Within HSE06 on r2SCAN geometries, an In atom (bonded to 5 O; to 6 O without the defect; 2.49 Å from the defect) at an O vacancy holding one H (charge -1; as H on metal; the missing O was bonded to 2 In and 2 Ga; nearest metals Ga at 1.8 Å, Ga at 2.3 Å, In at 2.5 Å, Zn at 3.4 Å and In at 3.5 Å) in a-InGaZnO₄ (cooling rate 270 K/ps) (remark: such values missed their lab check, which had only other elements; a learned potential made the glass; the structure isn't a minimum in HSE06; it may ionize in a larger cell; metals trap two of the electrons, and in HSE06 such forms are almost never as stable as charge +1; includes a lasting rearrangement of the glass; the sign means little, as η is near 1) is found to have a quadrupole coupling C_Q of ¹¹⁵In of 187 MHz.
Within r2SCAN+rVV10, pseudomorphic Ni on bare TiN(111), ending in Ti (3 monolayers) (remark: the slab's magnetism may be an artefact) is found to have a work function of 4.30 eV, a shortest distance from the first layer to substrate Ti of 2.53 Å, a Bader charge per atom of the first layer of -0.63 e, a magnitude of the top layer's Hirshfeld spin moment per atom of 1.01 μB and a top layer's d-band centre relative to the Fermi level of -1.78 eV.
Within r2SCAN, interstitial H in non-crystalline In-Zn oxide of metal ratio In:Zn = 5:1 (charge -1, with H bonded to In at 1.87 Å, In at 2.03 Å, and 2.63 Å from the nearest O) (remark: a learned potential made the glass; this method's wavenumbers just missed their lab check) is found to have a highest harmonic wavenumber of H of 1365 cm-1 and a Bader charge of H of -0.46 e.
Within r2SCAN+rVV10, the etch step (*Ge)3GeCl + H(g) → (*Ge)2GeHCl + *Ge• (H• breaking the Ge-Ge back bond) on Ge(111) whose top-layer Ge atoms each carry one Cl (1.25 nm² cell) is found to have a zero-point correction to the adsorption energy before reaction of 0.02 eV.
The reaction SiH4(g) → SiH3* + H* (dissociative adsorption; SiH3 goes to the Ge atom and H to the Si atom) at the two atoms of one dimer (bare Si and bare Ge) on otherwise H-covered Si(001) with a (2×1) reconstruction (2.36 nm² cell) was studied in ωB97M-V//r2SCAN+rVV10 with a CCSD(T) cluster correction (remark: not checked against measurements), where its adsorption energy before reaction (negative if bound) equals -0.34 eV and its reaction energy (from the separated reactants to the product) equals -2.20 eV.
Within HISS, N on O's site in amorphous In-Ga-Zn oxide (In:Ga:Zn = 1:1:4) (at an O site originally bonded to Zn at 1.94 Å, Zn at 1.99 Å, Zn at 2.01 Å, Zn at 2.02 Å, Fermi level at the conduction band minimum, against ½N2 and ½O2) (remark: a learned potential made the glass; not checked against measurements, and a related check on crystals missed; one site in one model; may include the glass's own relaxation; includes a lasting rearrangement of the glass) is found to have a formation energy (charge +1) of 5.66 eV.
The reaction Ni* + Cl* + NH3(g) → Ni(NH2)* + HCl(g) at a top Ni atom (originally bonded to 5 Cl) on NiCl2(10-14) (1.44 nm² cell) was studied in HSE06-D3(BJ)//r2SCAN+rVV10 (remark: not checked against measurements), where its reaction energy of the ligand's uptake equals 0.73 eV.
Within optB88-vdW//rev-vdW-DF2, CHCC* → CH* + C2* on Al-terminated RuAl(100) (remark: not checked against measurements) is found to have a reaction energy (each species adsorbed separately) of 1.01 eV.